Calculated properties

HfNb₂N (space group #129), +3% biaxial strain in the (001) plane, other dimensions held | DFT-r2SCAN | lowest zone-center optical phonon frequency (negative if imaginary): 70.21 cm^-1
Sr2ScNbO6 (space group Fm-3m) | DFT-r2SCAN | lowest zone-center optical phonon frequency (negative if imaginary): -151.2 cm^-1
Ag2Fe2SeTe3 (space group C2) | DFT-r2SCAN (remark: not the ground state) | lowest zone-center optical phonon frequency (negative if imaginary): 33.55 cm^-1
Cu₃AsS₄ (space group #215) | DFT-r2SCAN (remark: doubtful) | lowest zone-center optical phonon frequency (negative if imaginary): 79.00 cm^-1
Ga3Al5Sb8 (space group R3m) | PET-OMAD-S (machine-learned potential) | lowest zone-center optical phonon frequency (negative if imaginary): 24.30 cm^-1 | mean phonon thermal conductivity κph at a temperature of 300 K: 25.53 W/mK | phonon thermal conductivity perpendicular to the c-axis at 300 K: 27.37 W/mK | κL,c(300 K): 21.84 W/mK | average lattice thermal conductivity of the isotopically pure crystal at 300 K: 25.94 W/mK
BaSnF6 (space group Fm-3m), +1.6% biaxial strain in the (001) plane | DFT-PBEsol | lowest zone-center optical phonon frequency (negative if imaginary): 37.08 cm^-1 | average high-frequency dielectric constant: 1.870 | n∞ (orientational average): 1.367 | Δn (ne − no): 0.004
BaAs₂Sb (space group #12) | DFT-r2SCAN | lowest zone-center optical phonon frequency (negative if imaginary): 21.74 cm^-1
RhCu₂Ga (space group #123), +3% uniaxial strain along [110], other dimensions held | SevenNet-0 (machine-learned potential) | lowest zone-center optical phonon frequency (negative if imaginary): 96.86 cm^-1
MgAgCl₃ (space group #148), +3% biaxial strain in the (0001) plane | r²SCAN+D3(BJ)-ATM (remark: doubtful: the cell's symmetry or starting geometry may have kept it from a lower structure) | lowest zone-center optical phonon frequency (negative if imaginary): 13.49 cm^-1 | average high-frequency dielectric constant: 3.286
MgCd₂Hg₂Se₅ (space group #160) | PET-OMat-S (machine-learned potential) | lowest zone-center optical phonon frequency (negative if imaginary): 18.55 cm^-1
SnSi₇ (space group #8), +1.6% biaxial strain in the (001) plane, other dimensions held | PET-OMat-S (machine-learned potential) | lowest zone-center optical phonon frequency (negative if imaginary): 76.40 cm^-1
Mn2P (space group P4/nmm), on the lattice of Mn2As | DFT-HSE06 | lowest zone-center optical phonon frequency (negative if imaginary): 95.60 cm^-1